First-principles data

formula  case  functional  remark  result
hydroxyl-terminated α-Al2O3(0001), 15.3 bridging OH per nm²  reaction O-H* + Mn(iPr-amd)2 → O-Mn(iPr-amd)* + HiPr-amd (first ligand exchange; iPr-amd = N,N'-diisopropylacetamidinato), surface cell area 1.37 nm²  r2SCAN+rVV10  not checked against measurements  reaction energy (from the separated reactants to the separated products) -0.31 eV; reaction energy (from the separated reactants to the separated products, at the best site found) -0.81 eV; reaction energy (from the separated reactants to the adsorbed products, before desorption) -1.09 eV; desorption energy of the gaseous product 0.78 eV
Al(N(CH3)2)3I* → Al(N(CH3)2)3* + I* step on Al-terminated ZrAl3(110) in the D0₂₃ (tI16) structure  -  RPBE//rev-vdW-DF2  this method puts whole depositions too far uphill  reaction energy (each species adsorbed separately) -0.58 eV
H-elimination step cyclo[C(CC)CCHCHCH]* → cyclo[C(CC)CCCHCH]* + H* on a RuAl(110) slab with Al/Ru termination  -  optB88-vdW//rev-vdW-DF2  not checked against measurements  reaction energy (each species adsorbed separately) 0.17 eV
the reaction Al(CH3CH(CH2)CH3)(iPr-amd)* → Al(CH3CH(CH2)CH3)* + iPr-amd* on Al-terminated NiAl(100)  iPr-amd: N,N'-diisopropylacetamidinate  r2SCAN+rVV10//rev-vdW-DF2  this method puts whole depositions too far uphill  reaction energy (each species adsorbed separately) -0.43 eV
bare GaN(10-10) surface  reaction H2O(g) → OH* + H* (dissociative adsorption; OH goes to the Ga atom and H to the N atom) at two top atoms that face each other across a trough (bare Ga and bare N), surface cell area 1.32 nm²  ωB97M-V//r2SCAN+rVV10  not checked against measurements  reaction energy (from the separated reactants to the product) -2.16 eV
surface reaction Co(tmeda)Cl2(a) + SiI3(a) → Co(tmeda)Cl(a) + SiClI3(a) on a slab of Si-terminated CoSi2(111)  tmeda: tetramethylethylenediamine  RPBE//rev-vdW-DF2  this method puts whole depositions too far uphill  reaction energy (each species adsorbed separately) 0.21 eV
the reaction HfH(NH)F* → HfHF* + NH* on Hf/N-terminated HfN(100)  -  optB88-vdW//rev-vdW-DF2  this method puts whole depositions too far uphill  reaction energy (each species adsorbed separately) 1.72 eV
reaction SiH3CH3* → CH3* + SiH3* on Si-terminated MnP-type RhSi(011) (b < a < c) with 12.6 Si per nm² preadsorbed  1.58 nm² surface supercell  rev-vdW-DF2  not checked against measurements; the search may have missed a lower arrangement of the layer  reaction energy (each species adsorbed separately) -0.78 eV
bond-breaking step HCOOH* → CHOH* + O* on chlorine-precovered iridium (111), 7.8 Cl nm⁻²  1.03 nm² surface supercell  optB88-vdW//rev-vdW-DF2  not checked against measurements; the layer rearranges into a higher form than its reference, and a lower one may exist; the search may have missed a lower arrangement of the layer  reaction energy (each species adsorbed separately) 0.83 eV
Si0.5Ge0.5(100)-(2×1), with one Cl on each dimer atom  etch step (*Ge)2(*GeCl)SiCl + Cl(g) → (*Ge)(*GeCl)SiCl2 + *Ge• (Cl• breaking the Si-Ge back bond, from the Si side), at a site where one Si atom starts bonded to Cl at 2.04, Ge at 2.38, Ge at 2.39, Ge at 2.46 Å, 1.22 nm² cell  HSE06-D3(BJ)//r2SCAN+rVV10  not checked against measurements; a structure isn't fully relaxed; its electronic state is in doubt; one random arrangement of the alloy; without the halogen atom's spin-orbit coupling  reaction energy (from the separated reactants to the product) -1.53 eV
the reaction Al(iPr-amd)I* → AlI* + iPr-amd* on Al-terminated Ni2Al3(10-11)  iPr-amd: N,N'-diisopropylacetamidinate  optB88-vdW//rev-vdW-DF2  this method puts whole depositions too far uphill  reaction energy (each species adsorbed separately) -0.13 eV
elementary step HCOOH* ⟶ CHOH* + O* on a Ru(0001) surface precovered with 2,4-dimethylpentadienyl (C7H11) at 1.3 nm⁻²  1.59 nm² cell, dmpd: 2,4-dimethylpentadienyl  optB88-vdW//rev-vdW-DF2  not checked against measurements; an adsorbed state may be short-lived  reaction energy (each species adsorbed separately) -0.29 eV
amorphous GeSe  reaction Ge-Ge + CH3OH → Ge-OCH3 + H-Ge of one molecule with one Ge-Ge bond, at one 2.72 Å bond picked as typical, with the attacked Ge bonded to 2 Se and 1 Ge, and the leaving Ge to 2 Se and 2 Ge at angles of 114°, 115° and 127° to the bond  rev-vdW-DF2 on r2SCAN+rVV10 geometries  the same calculation in r2SCAN+rVV10 missed its lab check on reaction energies; a learned potential made the glass; includes a lasting rearrangement of the glass  reaction energy (from the free gas and the empty glass, negative if favourable) 1.22 eV
reaction MoCp2* + H* → Mo(Cp)* + CpH* on Mo/N-terminated β-Mo2N(001)  -  rev-vdW-DF2  this method puts whole depositions too far uphill; an adsorbate's ring lies on the surface, and has nearly left its metal  reaction energy (each species adsorbed separately) -0.05 eV
H-elimination step cyclo[CCCCHCHCH]* → cyclo[CCCCCHCH]* + H* on a Ti5Si3(0001) slab with Si/Ti termination  -  RPBE//rev-vdW-DF2  not checked against measurements; the program warned about an electronic state  reaction energy (each species adsorbed separately) 0.40 eV
a-AlF3  ligand transfer F* + Hacac → acac* + HF, which hands acac to a top Al atom (originally bonded to 5 F), surface unit cell of 1.39 nm²  rev-vdW-DF2//r2SCAN+rVV10  not checked against measurements; one site of one small amorphous model; the product has a lower form  reaction energy (from the separated reactants to the separated products) 0.63 eV; desorption energy of the gaseous product 1.61 eV
Al(CH3)* → Al* + CH3* on Pt(111)  -  RPBE//rev-vdW-DF2  this method puts whole depositions too far uphill  reaction energy (each species adsorbed separately) 0.92 eV
reaction HiPr-amd* → iPr-amd* + H* on Al/Cu-terminated η2-CuAl(001) (axes b < c < a)  HiPr-amd: N,N'-diisopropylacetamidine, iPr-amd: N,N'-diisopropylacetamidinate  r2SCAN+rVV10//rev-vdW-DF2  not checked against measurements  reaction energy (each species adsorbed separately) -0.45 eV
diamond(111), with one H on each top C atom  etch step (*C)3CH + H2O(g) + H2O(g) → (*C)3C(OH) + H2(g) + H2O(g) (H2O replacing H, with a second H2O as the proton's relay), 0.88 nm² cell  HSE06-D3(BJ)//r2SCAN+rVV10  not checked against measurements  reaction energy (from the separated reactants to the separated products) 0.97 eV
fluorinated monoclinic HfO2(-111), with 18.3 F per nm²  ligand transfer F* + AlCl2(CH3) → Cl* + AlFCl(CH3), which hands Cl to a top Hf atom (originally bonded to 5 F and 3 O), 1.31 nm² cell  RPBE//r2SCAN+rVV10  not checked against measurements; other bonds change too; the starting site has a lower form; the surface is metastable, as it has a lower form  reaction energy (from the most strongly bound state found to the separated products) 0.80 eV
Si(100)-(2×1):F with one F on each dimer atom  etch step (*Si)2SiF2 + Br(g) → (*Si)SiBrF2 + *Si• (Br• breaking the Si-Si back bond; once the site has reacted with 1 F2), surface unit cell of 1.18 nm²  rev-vdW-DF2//r2SCAN+rVV10  not checked against measurements; without the halogen atom's spin-orbit coupling  reaction energy (from the separated reactants to the product, at the best site found) -1.45 eV
adsorbate-free Ta(110)  reaction NMe2* → MeN=CH2* + H* (ligand's decomposition on a metal; following HNMe2 → NMe2* + H), surface cell area 1.23 nm²  r2SCAN+rVV10  not checked against measurements; the starting surface has a lower form  reaction energy (to the product, at the best site found) -1.69 eV
H-precovered AlN(0001), reaction site excepted  reaction C2H5* → H* + C2H4(g) (β-hydride elimination; the group's β H atom goes to a surface Al atom that is two bonds from its site) at two neighbouring top atoms (Al-C2H5 and Al-H), H coverage of 3/4 monolayer, surface supercell of 1.00 nm²  ωB97M-V//r2SCAN+rVV10  not checked against measurements  reaction energy (to the separated products) 2.09 eV; reaction energy (to the adsorbed products, before desorption) 0.92 eV; desorption energy of the gaseous product 1.16 eV
otherwise adsorbate-free GaSb(110) surface  reaction Cl* + H* → HCl(g) (recombinative desorption) at two top atoms that face each other across a trough (Ga-Cl and Sb-H), surface cell area 1.58 nm²  HSE06-D3(BJ)//r2SCAN+rVV10  not checked against measurements  reaction energy (to the separated products) 0.94 eV; reaction energy (to the adsorbed products, before desorption) 0.43 eV; desorption energy of the gaseous product 0.51 eV
reaction cyclo[C(CHCH2)CHCHCHCH]* → cyclo[C(CCH2)CHCHCHCH]* + H* on Ni-terminated δ-Ni2Si(100) (axes b < a < c) precovered with 15.3 Si per nm²  1.05 nm² surface supercell  rev-vdW-DF2  not checked against measurements; the surface itself rearranges  reaction energy (each species adsorbed separately) 0.32 eV
the reaction Ni(CH2CHCH2)(CH2CHCH)* → Ni(CH2CHCH2)* + CH2CHCH* on Ni/Si-terminated NiSi(010) (axes b < a < c)  -  rev-vdW-DF2  this method puts whole depositions too far uphill  reaction energy (each species adsorbed separately) -0.98 eV
β-Ga2O3(010) slab with a fluorinated surface holding 11.6 F per nm²  ligand transfer F* + GeCl4 → Cl* + GeFCl3, which hands Cl to a top Ga atom (originally bonded to 3 F and 2 O), surface unit cell of 1.37 nm²  r2SCAN+rVV10  not checked against measurements; the ligand ends on another atom; the surface is metastable, as it has a lower form  reaction energy (from the most strongly bound state found to the separated products) 1.12 eV
In2O3 (amorphous)  reaction In-O + H2S → In-SH + H-O of one molecule with one In-O bond, one site picked for a low TS, d(In–O) = 2.36 Å, CN(attacked In) = 6 O, CN(leaving O) = 4 In, ∠In–O–In = 93°, 93°, 134° to the bond  r2SCAN+rVV10  this method missed its lab check on reaction energies; a learned potential made the glass; other bonds change too; the search is unsure in glasses with a metal; the molecule falls apart with no barrier  reaction energy (from the free gas and the empty glass, negative if favourable) 1.39 eV
the reaction CH3CH2OH* → CH3CHOH* + H* on Mo(110) precovered with 2.7 CH2CHCH2 per nm²  1.12 nm² cell  optB88-vdW//rev-vdW-DF2  not checked against measurements  reaction energy (each species adsorbed separately) -0.25 eV
hydroxylated m-ZrO2(-111) (4.5 bridging OH nm⁻²)  reaction O-H* + O-Zr(NEt2)3* → (O)2Zr(NEt2)2* + HNEt2 (later ligand exchange; following O-H* + Zr(NEt2)4 → O-Zr(NEt2)3* + HNEt2; the grafted Zr is bonded to two O of the surface), 1.33 nm² surface cell  RPBE//r2SCAN+rVV10  not checked against measurements  reaction energy (to the separated products, at the best site found) -1.12 eV; reaction energy (to the adsorbed products, before desorption) 0.12 eV
OH-terminated α-cristobalite SiO2(101) with 4.9 OH nm⁻² as single silanols  reaction O-Al(NMe2)2* + NH3 → O-Al(NH2)(NMe2)* + HNMe2 (co-reactant's ligand exchange; following O-H* + Al(NMe2)3 → O-Al(NMe2)2* + HNMe2; the grafted Al is bonded to one O and one OH of the surface), 1.63 nm² surface cell  rev-vdW-DF2//r2SCAN+rVV10  not checked against measurements  reaction energy (from the separated reactants to the separated products) 0.82 eV; reaction energy (from the separated reactants to the separated products, at the best site found) 0.01 eV; reaction energy (from the separated reactants to the adsorbed products, before desorption) -0.98 eV; desorption energy of the gaseous product 1.79 eV
Nb2O5 (amorphous)  reaction Nb-O + H2S → Nb-SH + H-O of one molecule with one Nb-O bond, lowest located in a site search for this bond type  r2SCAN+rVV10  this method missed its lab check on reaction energies; a learned potential made the glass; the search is unsure in glasses with a metal; the attacked bond doesn't fully break  reaction energy (from the free gas and the empty glass, negative if favourable) -0.70 eV